Simulation summary

ordered TiTa$_{0.5}$Nb$_{0.5}$Ru$_{2}$ in Pmmm | r²SCAN | electronic DOS in a window of about ±0.2 eV centered on the Fermi energy: 0.687 states/eV per atom
FePtPdNi in Pmmm, -3% biaxial strain in the (010) plane | PBE | electronic DOS in a window of about ±0.2 eV centered on the Fermi energy: 0.824 states/eV per atom | mean Fermi velocity ⟨v$_{F}$⟩: 3.252 10⁵ m/s | near-E$_{F}$ spin polarization: -52.38 % | largest on-site spin moment: 3.101 μ_B
B2 CoAl in Pm-3m | r²SCAN | electronic DOS in a window of about ±0.2 eV centered on the Fermi energy: 0.359 states/eV per atom | mean Fermi velocity ⟨v$_{F}$⟩: 3.278 10⁵ m/s
SrNbO3 in Cmcm, at 5 GPa | RPBE | electronic DOS in a window of about ±0.2 eV centered on the Fermi energy: 0.338 states/eV per atom
PtNi$_{3}$Ge$_{4}$ in Pm, keeping the PtNi$_{3}$Si$_{4}$ lattice | r2SCAN+rVV10 | electronic DOS in a window of about ±0.2 eV centered on the Fermi energy: 0.258 states/eV per atom
Sc$_{4}$C$_{2}$Ge in R3m | LDA | electronic DOS in a window of about ±0.2 eV centered on the Fermi energy: 0.790 states/eV per atom
Ge$_{2}$Si$_{2}$C in R3m, -3% (0001) biaxial strain | optB86b-vdW | electronic DOS in a window of about ±0.2 eV centered on the Fermi energy: 0.225 states/eV per atom
NbMoC$_{2}$ in Pmm2, -0.5% (001) biaxial strain | r²SCAN | electronic DOS in a window of about ±0.2 eV centered on the Fermi energy: 0.607 states/eV per atom | mean Fermi velocity ⟨v$_{F}$⟩: 3.679 10⁵ m/s | elastic strain energy: 1.213 meV per atom | half-trace of the in-plane stress tensor (compression negative): -3.497 GPa
SnSSe, sheet, on the lattice of MoSSe | PBEsol+SOC | electronic DOS in a window of about ±0.2 eV centered on the Fermi energy: 0.625 states/eV per atom
LiHg6Cd in P4/mmm | AM05 | electronic DOS in a window of about ±0.2 eV centered on the Fermi energy: 0.276 states/eV per atom
TaWN$_{2}$ in Pmm2, +1% (010) biaxial strain | PBEsol | electronic DOS in a window of about ±0.2 eV centered on the Fermi energy: 0.395 states/eV per atom | mean Fermi velocity ⟨v$_{F}$⟩: 5.085 10⁵ m/s | elastic strain energy: 5.293 meV per atom | half-trace of the in-plane stress tensor (compression negative): 8.205 GPa
Pb2TiRuO6 in Pmm2 | r²SCAN (remark: doubtful: the k-mesh, or the interpolation on it, may be too coarse) | electronic DOS in a window of about ±0.2 eV centered on the Fermi energy: 0.136 states/eV per atom | near-E$_{F}$ spin polarization: -81.37 %
ordered Ta$_{0.5}$Nb$_{0.5}$SSe, two-dimensional (2D) nanosheet | PBEsol | electronic DOS in a window of about ±0.2 eV centered on the Fermi energy: 0.719 states/eV per atom
rock-salt TaC in Fm$\bar{3}$m | PW91 | electronic DOS in a window of about ±0.2 eV centered on the Fermi energy: 0.323 states/eV per atom | mean Fermi velocity ⟨v$_{F}$⟩: 9.412 10⁵ m/s
Hf$_{3}$N$_{2}$ in R3m, -1.6% (10$\bar{1}$0) biaxial strain | PBE | electronic DOS in a window of about ±0.2 eV centered on the Fermi energy: 0.583 states/eV per atom | elastic strain energy: 9.813 meV per atom | half-trace of the in-plane stress tensor (compression negative): -7.115 GPa
Hf$_{2}$P in P$\bar{6}$2m | PBE | electronic DOS in a window of about ±0.2 eV centered on the Fermi energy: 0.652 states/eV per atom
Na2NI in P-6m2, on the lattice of Na2NBr | r2SCAN+D4 | electronic DOS in a window of about ±0.2 eV centered on the Fermi energy: 0.377 states/eV per atom
PbCdSeTe in Amm2, under 4 GPa pressure | PBEsol | electronic DOS in a window of about ±0.2 eV centered on the Fermi energy: 0.131 states/eV per atom
WReO$_{6}$ in P4/mmm, under 3 GPa pressure | PBE | electronic DOS in a window of about ±0.2 eV centered on the Fermi energy: 0.170 states/eV per atom
BaRhAgAs2 in I-4m2, -1.5% biaxial strain in the (001) plane | PBE | electronic DOS in a window of about ±0.2 eV centered on the Fermi energy: 0.798 states/eV per atom | elastic strain energy: 1.922 meV per atom | half-trace of the in-plane stress tensor (compression negative): -0.863 GPa
KIn$_{2}$CSb in P4mm, (001)-plane biaxial strain: +3%, cell clamped out of plane | r2SCAN+D3(BJ) | electronic DOS in a window of about ±0.2 eV centered on the Fermi energy: 0.321 states/eV per atom
Ti2NbTa2C5 in Imm2 | r²SCAN | electronic DOS in a window of about ±0.2 eV centered on the Fermi energy: 0.312 states/eV per atom
TiNbO$_{4}$ in I$\bar{4}$m2, +1.6% [110] uniaxial strain | LDA | electronic DOS in a window of about ±0.2 eV centered on the Fermi energy: 0.673 states/eV per atom | largest on-site spin moment: 0.001 μ_B
Ti$_{3}$Zn in Pmm2 | WC | electronic DOS in a window of about ±0.2 eV centered on the Fermi energy: 1.033 states/eV per atom | mean Fermi velocity ⟨v$_{F}$⟩: 1.513 10⁵ m/s
Ta$_{2}$Ag in Cmmm | vdW-DF | electronic DOS in a window of about ±0.2 eV centered on the Fermi energy: 0.891 states/eV per atom
AgSn3 in P-6m2 | PBE | electronic DOS in a window of about ±0.2 eV centered on the Fermi energy: 0.469 states/eV per atom | mean Fermi velocity ⟨v$_{F}$⟩: 9.576 10⁵ m/s | isotropic shear modulus μ (Hill approximation): 8.83 GPa | VRH-averaged elastic modulus E: 25.03 GPa | C$_{11}$: 60.03 GPa | C$_{12}$: 47.79 GPa
Pb2TiNbO6 in P4/mmm | WC | electronic DOS in a window of about ±0.2 eV centered on the Fermi energy: 0.239 states/eV per atom
C49-TiSi$_{2}$, -1% [010] uniaxial strain | LDA | electronic DOS in a window of about ±0.2 eV centered on the Fermi energy: 0.268 states/eV per atom
Zr$_{2}$HfCN$_{2}$ in I4/mmm | PBEsol | electronic DOS in a window of about ±0.2 eV centered on the Fermi energy: 0.254 states/eV per atom | isotropic shear modulus μ (Hill approximation): 180.7 GPa | VRH-averaged elastic modulus E: 441.4 GPa | C$_{11}$: 498.9 GPa | C$_{12}$: 194.1 GPa | C$_{13}$: 110.6 GPa
LaNiAl$_{2}$ in Cmmm, +0.75% (001) biaxial strain | vdW-DF-cx | electronic DOS in a window of about ±0.2 eV centered on the Fermi energy: 0.789 states/eV per atom
TiNbCu$_{3}$ in I4mm, [110]–[001] shear strain: +0.75% | PBEsol | electronic DOS in a window of about ±0.2 eV centered on the Fermi energy: 0.606 states/eV per atom | near-E$_{F}$ spin polarization: 0.37 % | largest on-site spin moment: 0.186 μ_B | elastic strain energy: 0.194 meV per atom | σ$_{shear}$: 0.601 GPa
NbRuCoAg in Pmmm | rev-vdW-DF2 | electronic DOS in a window of about ±0.2 eV centered on the Fermi energy: 0.697 states/eV per atom | mean Fermi velocity ⟨v$_{F}$⟩: 2.759 10⁵ m/s | near-E$_{F}$ spin polarization: -62.33 % | largest on-site spin moment: 0.748 μ_B